First-principles data

At the HSE06 ΔSCF on r²SCAN+rVV10 geometries level, a surface Zr atom (bonded to 6 O, and to Cl of the adsorbate; 1.4 Å below the adsorbate-free surface's top heavy atom) beside intact adsorbed SiH2Cl2 on clean m-ZrO₂(1̄11) (coverage 0.75 per nm²) (remark: its lab check passed, but had no case like this; its calibration, in a metal, may not carry over; at best metastable, as a reacted form is lower; less sure for a transition metal in a compound) shows a Zr 3d5/2 BE (vs. E_vac of the adsorbate-free surface, one-point calibration to experiment) of 186.88 eV.